DFT results

Task: estimate the ωB97M-V//ωB97X-D3(BJ) result for gaseous GaCl(PH3) (name: chloro(phosphine)gallium).
Answer: gallium 4p content of the orbital containing the added electron in the relaxed negative ion 89 % and RMS radius of the excess-electron orbital in the relaxed anion 2.6 angstrom

Q: What does ωB97M-V//ωB97X-D3(BJ) give for gaseous GaH(PH3) (name: hydrido(phosphine)gallium)?
A: The gallium 4p content of the orbital containing the added electron in the relaxed negative ion is 80 %, the hydrogen 1s content of the orbital containing the added electron in the relaxed negative ion is 9 %, the phosphorus 3p content of the orbital containing the added electron in the relaxed negative ion is 7 % and the RMS radius of the excess-electron orbital in the relaxed anion is 2.5 angstrom.

Task: estimate the ωB97M-V//ωB97X-D3(BJ) result for gaseous GaMe(OH)2 (name: dihydroxo(methyl)gallium).
Answer: gallium 4p content of the orbital containing the added electron in the relaxed negative ion 34 %, gallium 4s content of the orbital containing the added electron in the relaxed negative ion 24 %, oxygen 2p content of the orbital containing the added electron in the relaxed negative ion 13 %, carbon 2p content of the orbital containing the added electron in the relaxed negative ion 6 %, hydrogen 1s content of the orbital containing the added electron in the relaxed negative ion 4 % and fraction of the excess-electron orbital not spanned by the occupied free-atom shells at the anion equilibrium geometry 14 %

Task: estimate the ωB97M-V//ωB97X-D3(BJ) result for gaseous GaMe2(OSiMe3) (name: dimethyl(trimethylsiloxo)gallium).
Answer: gallium 4p content of the orbital containing the added electron in the relaxed negative ion 46 %, gallium 4s content of the orbital containing the added electron in the relaxed negative ion 19 %, carbon 2p content of the orbital containing the added electron in the relaxed negative ion 10 %, hydrogen 1s content of the orbital containing the added electron in the relaxed negative ion 6 %, carbon 2s content of the orbital containing the added electron in the relaxed negative ion 4 % and oxygen 2p content of the orbital containing the added electron in the relaxed negative ion 4 %

Q: What does ωB97M-V//ωB97X-D3(BJ) give for gaseous Ga(NMe2)3 (name: tris(dimethylamido)gallium)?
A: The gallium 4p content of the orbital containing the added electron in the relaxed negative ion is 38 %, the nitrogen 2p content of the orbital containing the added electron in the relaxed negative ion is 23 %, the gallium 4s content of the orbital containing the added electron in the relaxed negative ion is 21 %, the hydrogen 1s content of the orbital containing the added electron in the relaxed negative ion is 5 %, the fraction of the excess-electron orbital not spanned by the occupied free-atom shells at the anion equilibrium geometry is 7 % and the RMS radius of the excess-electron orbital in the relaxed anion is 2.3 angstrom.

Q: What does ωB97M-V//ωB97X-D3(BJ) give for gaseous Ga(O)H (name: hydridooxogallium)?
A: The gallium 4p content of the orbital containing the added electron in the relaxed negative ion is 32 %, the gallium 4s content of the orbital containing the added electron in the relaxed negative ion is 24 %, the oxygen 2p content of the orbital containing the added electron in the relaxed negative ion is 23 %, the hydrogen 1s content of the orbital containing the added electron in the relaxed negative ion is 13 %, the fraction of the excess-electron orbital not spanned by the occupied free-atom shells at the anion equilibrium geometry is 8 % and the RMS radius of the excess-electron orbital in the relaxed anion is 2.0 angstrom.

Q: What does ωB97M-V//ωB97X-D3(BJ) give for gaseous GaH(AsH3) (name: (arsine)hydridogallium)?
A: The gallium 4p content of the orbital containing the added electron in the relaxed negative ion is 81 %, the hydrogen 1s content of the orbital containing the added electron in the relaxed negative ion is 9 %, the arsenic 4p content of the orbital containing the added electron in the relaxed negative ion is 6 % and the RMS radius of the excess-electron orbital in the relaxed anion is 2.6 angstrom.

Task: estimate the ωB97M-V//ωB97X-D3(BJ) result for gaseous GaH(OiPr) (name: hydrido(isopropoxo)gallium).
Answer: gallium 4p content of the orbital containing the added electron in the relaxed negative ion 44 %, gallium 4s content of the orbital containing the added electron in the relaxed negative ion 28 %, hydrogen 1s content of the orbital containing the added electron in the relaxed negative ion 21 % and RMS radius of the excess-electron orbital in the relaxed anion 2.0 angstrom